Simulation summary

Calculations on indium(III) arsenide (space group Cmcm) with WC yield a density of states within about 0.4 eV of the Fermi energy of 0.387 states/eV per atom.

With PBEsol, we obtain for Cu6SiGe (space group Pmm2) (-3% uniaxial strain along [100]) a density of states within about 0.2 eV of the Fermi energy of 0.274 states/eV per atom, a strain energy per atom of 6.018 meV per atom and a longitudinal stress in uniaxial tension (+) or compression (−) of -5.279 GPa.

With r2SCAN, we obtain for CaAg2SnS4 (space group I-42m) a conduction-band effective mass of 0.26 m_e.

Calculations on CsMnFeCl6 (space group P-31m) with SOGGA (remark: doubtful: it includes the strain energy of another functional's geometry) yield a formation enthalpy of -1.13 eV/atom.